Calculated properties

With r2SCAN with HSE06's shift, we obtain for non-crystalline B2O3-Li2O (30 mol% Li2O, balance B2O3) (remark: a learned potential made the glass) a calculated Tauc bandgap Eg of 7.28 eV and a refractive index n at λ = 633 nm of 1.534. With r2SCAN+rVV10, we obtain for non-crystalline Si0.48Al0.37Zr0.15OxNy (N/(N+O) = 0.09) (remark: a learned potential made the glass) a mass density (ρ) of 3.072 g cm⁻³, a modulus of elasticity in tension of 104 GPa, an average cation CN of 4.43, an average bond length of 1.795 Å and an energy of formation from the elements of -2.93 eV atom⁻¹. With r2SCAN with HSE06's shift, we obtain for non-crystalline Ge0.2Si0.5Se0.3 (remark: a learned potential made the glass) a refractive index n at λ = 1550 nm of 3.327. Calculations on non-crystalline SrO/Al2O3-doped HfO2 (12.6 mol% SrO and 4.7 mol% Al2O3) with r2SCAN with HSE06's shift (remark: a learned potential made the glass) yield a calculated Tauc bandgap Eg of 5.54 eV and a refractive index n at λ = 633 nm of 2.016. With r²SCAN, we obtain for amorphous Al55Si28Hf17 oxynitride with 41% N (remark: a learned potential made the glass) a static relative permittivity of 10.8. With r2SCAN+rVV10, we obtain for non-crystalline HfO2-La2O3-Y2O3-BaO (19.4 mol% La2O3, 10.3 mol% BaO and 9.7 mol% Y2O3, balance HfO2) (remark: a learned potential made the glass) a mass density (ρ) of 7.385 g cm⁻³, a modulus of elasticity in tension of 107 GPa, an average cation CN of 6.47, an average bond length of 2.319 Å and an energy of formation from the elements of -3.73 eV atom⁻¹. With r²SCAN, we obtain for non-crystalline Si0.71Ge0.29O2 (remark: a learned potential made the glass) a static relative permittivity of 4.11. Calculations on amorphous Si64Ca24Al7Zn5 oxide with r2SCAN+rVV10 (remark: a learned potential made the glass) yield a mass density (ρ) of 2.656 g cm⁻³, a modulus of elasticity in tension of 70.1 GPa, an average cation CN of 4.46, an average bond length of 1.892 Å and an energy of formation from the elements of -3.04 eV atom⁻¹.